r2SCAN run on (210)-oriented ReO3-type aluminium fluoride surface, outermost layer a half layer of AlF2, subsurface F finished: surface energy σ = 0.9 J m⁻²